Simulation summary

Cd2TeSe (space group P-4m2) by GGA-PBE → Debye temperature ΘD from the average sound velocity 169.2 K
Cs6OBrCl3 (space group R-3c) by GGA-PBEsol → Debye temperature ΘD from the average sound velocity 124.8 K